Relaxed structures from a DFT study of B substituting for Si at the coincidence interface of C54 TiSi2(001) with bcc Ta(110)

They can include metastable forms and reference structures, such as a clean host or a free molecule. Learned potentials proposed many of the starting structures, and made any amorphous part.

A slab (Si72Ta60Ti36), relaxed in r2SCAN with the first 33 atoms held:
168
Lattice="7.1153 4.1324 0 -7.2 12.3972 0 0 0 33.49" pbc="T T F"
Ta 2.035 4.507 12.971
Ta -0.79 9.544 13.303
Ta -2.353 11.867 13.297
Ta -1.022 14.981 13.343
Ta 0.564 1.54 13.354
Ta 3.406 1.986 13.377
Ta -0.773 4.052 13.422
Ta 4.842 4.965 13.412
Ta -2.115 6.433 13.356
Ta 0.659 7.025 13.376
Ta 3.507 7.469 13.354
Ta -3.633 8.828 13.431
Ta 0.491 12.584 13.43
Ta 2.095 10.055 13.56
Ta -5.242 11.346 13.56
Si 4.44 3.232 15.46
Si -0.367 5.791 15.47
Si -2.848 10.268 15.456
Si -0.292 11.151 15.455
Si 2.057 1.671 15.593
Ti 2.036 4.512 15.587
Si -3.042 7.256 15.608
Si 2.013 7.353 15.588
Si -0.079 14.169 15.589
Si -0.278 2.968 15.663
Ti 6.833 4.409 15.73
Si 4.355 6.055 15.655
Ti -0.439 8.493 15.702
Ti 4.353 8.743 15.731
Ti -2.695 12.928 15.699
Ti 1.993 12.774 15.815
Si 1.973 9.988 16.05
Si -5.097 11.433 16.051
Ta 1.314 2.972 6.507
Ta 4.163 3.527 6.511
Ta -0.099 5.486 6.513
Ta 2.75 6.041 6.508
Ta 5.59 6.573 6.518
Ta -1.557 7.955 6.532
Ta 1.311 8.522 6.531
Ta 4.16 9.088 6.517
Ta -2.995 10.424 6.543
Ta -0.142 10.983 6.543
Ta 2.704 11.539 6.54
Ta -4.448 12.887 6.529
Ta -1.579 13.453 6.53
Ta 1.274 14.002 6.538
Ta -0.18 16.454 6.515
Ta 0.605 1.456 8.72
Ta -0.818 3.963 8.709
Ta 2.032 4.506 8.686
Ta 4.882 5.051 8.707
Ta -2.239 6.445 8.746
Ta 0.606 7.007 8.72
Ta 3.459 7.557 8.721
Ta -0.834 9.474 8.749
Ta -2.303 11.934 8.747
Ta -3.742 14.402 8.717
Ta -0.898 14.964 8.742
Ta -3.698 8.911 8.771
Ta 2.022 10.036 8.766
Ta -5.159 11.373 8.764
Ta 0.561 12.497 8.77
Ta 1.278 2.922 10.995
Ta 4.162 3.523 11.012
Ta 6.998 4.079 11.043
Ta -0.098 5.489 11.016
Ta 2.787 6.09 10.993
Ta 5.591 6.574 11.049
Ta -1.533 7.944 11.043
Ta 4.183 9.068 11.049
Ta -1.605 13.462 11.036
Ta 1.332 8.558 11.07
Ta -3.012 10.414 11.061
Ta -0.126 10.993 11.062
Ta 2.705 11.528 11.111
Ta -4.469 12.851 11.068
Ta 1.272 14.013 11.108
Si 3.286 3.852 17.742
Si 0.791 5.179 17.743
Ti 0.881 2.434 17.832
Si -1.466 3.817 17.815
Si 5.543 5.213 17.808
Ti -1.558 6.552 17.763
Ti 3.196 6.596 17.83
Si 0.838 7.955 17.815
Si -1.628 9.284 17.809
Si -1.504 12.128 17.797
Si -3.969 13.463 17.815
Ti -1.57 14.868 17.751
Si -3.9 7.97 17.906
Si -6.333 12.124 17.946
Si 0.767 13.449 17.896
Si 3.203 9.302 17.95
Ti -3.856 10.692 17.954
Ti 0.724 10.724 17.951
Si 5.645 3.849 19.942
Si 3.173 5.168 19.947
Si -1.501 7.951 19.949
Si -1.616 13.472 19.931
Si 0.833 1.085 20.007
Ti 3.228 2.47 19.956
Si 0.889 3.865 19.956
Si -1.582 5.171 19.96
Ti 0.839 6.558 19.962
Ti 5.587 6.581 19.977
Si 3.246 7.952 20.02
Si -3.961 9.303 20.042
Si 0.791 9.275 20.001
Ti -1.561 10.71 19.968
Ti 3.195 10.705 20.023
Si -3.913 12.139 20.003
Si 0.839 12.114 20.022
Ti 0.81 14.842 20.015
Si -0.3 1.788 22.099
Si 2.005 3.154 22.115
Ti -0.341 4.526 22.121
Ti 4.419 4.517 22.09
Si -2.67 5.899 22.14
Si 2.075 5.907 22.128
Si -0.387 7.233 22.126
Si 4.369 7.247 22.142
Ti -2.722 8.623 22.131
Ti 2.007 8.632 22.133
Si -5.082 10.038 22.13
Si -0.346 10.018 22.103
Si -2.792 11.385 22.106
Si 1.958 11.402 22.101
Ti -5.151 12.782 22.119
Ti -0.397 12.787 22.095
Si -2.742 14.176 22.083
Si -0.446 15.509 22.086
Si -0.322 3.123 24.247
Si 4.373 3.112 24.221
Ti 6.819 4.484 24.202
Si -2.928 7.253 24.249
Si 2.054 10.091 24.222
Si -0.391 11.397 24.215
Ti -2.754 12.788 24.244
Ti 1.995 12.781 24.245
Si -0.327 14.169 24.229
Si 2.083 1.778 24.252
Ti 2.026 4.543 24.343
Si -0.265 5.912 24.262
Si 4.471 5.872 24.253
Si 2 7.248 24.293
Ti 4.363 8.62 24.344
Ti -0.29 8.676 24.263
Si -2.699 10.009 24.278
Si -5.158 11.385 24.275
Si -1.834 6.253 26.089
Si -1.453 3.495 26.35
Si 2.455 8.848 26.266
Si -1.454 12.046 26.311
Ti -1.601 14.762 26.338
Ti 0.825 2.342 26.405
Si 3.313 3.683 26.447
Si 5.626 5.031 26.374
Ti 3.288 6.416 26.407
Ti 0.502 7.131 26.401
Si -1.587 9.452 26.421
Ti -3.901 10.703 26.392
Ti 0.791 10.738 26.373
Si -6.345 12.02 26.384
Si -4.051 13.464 26.355
Si 0.788 13.491 26.409
Si -4.218 8.122 26.623
Si 1.325 4.762 27.005
